formula, symmetry, functional, calculated least direct gap [eV], density [g/cm³], experiment
KNbO3, Pm-3m, r²SCANh, 3.41, 4.73, "density = 4.634 g/cm³ (cubic perovskite, calculated from crystal structure)"